Computed values

We ran r2SCAN+D3(BJ)-ATM on a Br dopant on an O site (3-fold site) in FLuO3Se (No. 11) (site fraction 1/12) (remark: doubtful: differences from other cells or methods may come from unequal k-meshes, smearings or other settings) and found that its largest spin moment on one atom is 0.205 μB.